Computed values

| crystal | symmetry | functional | Tc (μ* = 0.10) [K] | Tc (μ* = 0.16) [K] |
|---|---|---|---|---|
| cubic Ni2SiTa3 | Fd-3m, cubic | r²SCAN | 2.4 | 0.95 |
| antiperovskite AlLa3N | Pm-3m, cubic | r²SCAN | 0.32 | 0.00 |